Simulation summary

clean (10-10) facet of Ru, reaction MoO2Cl2 → MoO2Cl* + Cl* at a full inhibitor layer of (dimethylamino)trimethylsilane (bound by SiMe3(NMe2) → SiC5H14N* + ½ H2; 2.2 per nm²), less one molecule per cell,, A = 0.92 nm², P = 10 Pa by transition-state theory on r²SCAN+rVV10 (remark: not checked against measurements; r2SCAN+rVV10's magnetism here may be an artefact; with estimated vibrations) => Arrhenius activation energy Ea with the adsorbed state as initial state, T = 400 °C 0.01 eV, log₁₀ of the Arrhenius prefactor for the surface reaction starting from the adsorbed state, in s⁻¹, at 400 °C 13.2, base-10 logarithm of the unimolecular rate constant from the adsorbed state in s⁻¹ at 400 °C 13.1, log10 of the forward turnover frequency in s⁻¹ at 400 °C, neglecting the reverse reaction 4.2
amorphous HfO2 at an OH density of 6.7 per nm² with adsorbed Ru(chd)(CO)2*, formed by loss of CO from Ru(chd)(CO)3, reaction Ru(chd)(CO)2* + H2 → RuH(CO)2(chd·H)* (and then RuC8H10O2 leaves to the gas), 1.19 nm² surface unit cell by HSE06-D3(BJ)//r²SCAN+rVV10 (remark: not checked against measurements; a higher saddle may lie on the way; a lower path may exist; one patch of a glass that a learned potential made) => ΔE‡ (from the adsorbed state) 0.81 eV, ETS − E(separated reactants) 0.68 eV
a-SiO2 (4.1 OH/nm²), reaction O-H* + MoO2Cl2 → O-MoO2Cl* + HCl at a full inhibitor layer of benzoic acid (bound by PhCOOH + OH* → C7H5O2* + H2O; 3.4 per nm²), 1.45 nm² surface unit cell by r²SCAN+rVV10 (remark: one patch of a glass that a learned potential made; the slab has a lower form) => Bader charge of the reacting O atom at the transition state -1.42 e, Bader charge of the reacting H atom at the transition state 0.46 e, Bader charge of the reacting Mo atom at the transition state 2.54 e, Bader charge of the reacting Cl atom at the transition state -0.43 e
TiN(111) fully covered by NH groups sitting where the next N atoms would be, reaction N-H* + RuCp2 → N-Ru(C5H5)* + CpH (RuCp2 = bis(cyclopentadienyl)ruthenium), A = 0.93 nm², P = 10 Pa by transition-state theory on r²SCAN+rVV10 (remark: this method missed its lab check on sticking probabilities) => Arrhenius activation energy Ea with the adsorbed state as initial state, T = 250 °C 3.02 eV, log₁₀ of the Arrhenius prefactor for the surface reaction starting from the adsorbed state, in s⁻¹, at 250 °C 13.6, base-10 logarithm of the unimolecular rate constant from the adsorbed state in s⁻¹ at 250 °C -15.4, decadic logarithm of the reverse reaction rate constant, k in s⁻¹, at 250 °C 7.5, log10 of the reaction probability per surface collision at 250 °C -26.7
clean (110) facet of W, reaction [C6H5N]H* + Mo(NMe2)4 → [C6H5N]Mo(NMe2)3* + HNMe2 (Mo(NMe2)4 = tetrakis(dimethylamido)molybdenum) at a full inhibitor layer of aniline (bound by aniline → C6H6N* + ½ H2; 2.7 per nm²), less one molecule per cell,, 1.48 nm² surface unit cell by r²SCAN+rVV10 (remark: not checked against measurements) => ETS − E(separated reactants) 0.06 eV, reaction energy before product desorption, relative to the separated reactants -0.69 eV, ΔEr for non-interacting reactants going to non-interacting products -0.79 eV
clean (100) facet of Cu, reaction [C4H9S]* + HfCl4 → Cl* + [C4H9S]HfCl3 at a full inhibitor layer of butanethiol (bound by BuSH → C4H9S* + ½ H2; 5.9 per nm²), A = 1.01 nm², P = 10 Pa by transition-state theory on optB88-vdW//r²SCAN+rVV10 (remark: not checked against measurements; a higher saddle may lie on the way; from a constrained structure, not a true saddle; the true top may be higher; with estimated vibrations) => log10 of the net rate per site in s⁻¹ at 150 °C, ignoring competing reactions -24.1, log10 of the net rate per site in s⁻¹ at 250 °C, ignoring competing reactions -19.4, log10 of the net rate per site in s⁻¹ at 350 °C, ignoring competing reactions -16.2